the mean of r2SCAN and BEEF-vdW predicts that oxygen on a monolayer of Sc on Hf(0001) has an E_ads(O) at 1/4 ML of -6.09 eV, a differential O adsorption energy from 1/4 to 1/2 ML of -6.07 eV, a differential Ead of O (θ from 1/2 to 1 ML) of -6.27 eV, an ω⊥ of adsorbed O at θ = 1/4 ML of 318 cm-1 and a surface–subsurface layer swap energy with adsorbed O of 0.43 eV/atom. r2SCAN (VASP, free layers: 2, k points: 12, layers: 4) predicts that O* on the Co(0001)-supported Ni monolayer with +1% applied strain has an E_ads(O) at 1/4 ML of -2.34 eV. the mean of r2SCAN and BEEF-vdW gives oxygen on a monolayer of Al on Ir on Rh(111) an E_ads(O) at 1/4 ML of -4.86 eV, a differential O adsorption energy from 1/4 to 1/2 ML of -4.75 eV, a differential Ead of O (θ from 1/2 to 1 ML) of -4.89 eV, a ΔΦ at 1/4 ML of 0.27 eV, an ω⊥ of adsorbed O at θ = 1/4 ML of 483 cm-1 and a surface–subsurface layer swap energy with adsorbed O of 1.3 eV/atom. the mean of r2SCAN and BEEF-vdW predicts that oxygen on a monolayer of Co on Ru(0001) has an E_ads(O) at 1/4 ML of -2.98 eV, a differential O adsorption energy from 1/4 to 1/2 ML of -1.26 eV, a differential Ead of O (θ from 1/2 to 1 ML) of -2.11 eV, a ΔΦ at 1/4 ML of 0.58 eV, an ω⊥ of adsorbed O at θ = 1/4 ML of 432 cm-1 and a surface–subsurface layer swap energy with adsorbed O of 0.27 eV/atom. the mean of r2SCAN and BEEF-vdW gives oxygen on a monolayer of Os on Rh on Os(0001) an E_ads(O) at 1/4 ML of -2.67 eV, a differential O adsorption energy from 1/4 to 1/2 ML of -2.34 eV, a differential Ead of O (θ from 1/2 to 1 ML) of -1.63 eV, a ΔΦ at 1/4 ML of -0.05 eV, an ω⊥ of adsorbed O at θ = 1/4 ML of 503 cm-1 and a surface–subsurface layer swap energy with adsorbed O of -0.10 eV/atom. the mean of r2SCAN and BEEF-vdW gives O on Sc(0001) under -2% strain an E_ads(O) at 1/4 ML of -6.39 eV, a differential O adsorption energy from 1/4 to 1/2 ML of -6.39 eV, a differential Ead of O (θ from 1/2 to 1 ML) of -6.41 eV, a ΔΦ at 1/4 ML of 0.04 eV, an ω⊥ of adsorbed O at θ = 1/4 ML of 312 cm-1 and a surface–subsurface layer swap energy with adsorbed O of 0.00 eV/atom. r2SCAN (VASP, free layers: 3, k points: 12, layers: 6) predicts that oxygen chemisorbed on a one-atom-thick technetium overlayer on the (111) face of palladium has an E_ads(O) at 1/4 ML of -4.04 eV and a differential O adsorption energy from 1/4 to 1/2 ML of -3.67 eV. BEEF-vdW (VASP, free layers: 2, k points: 12, layers: 6, spin orbit: False) gives O on Ir(111) under -1.3% strain an E_ads(O) at 1/4 ML of -1.56 eV and an ω⊥ of adsorbed O at θ = 1/4 ML of 493 cm-1.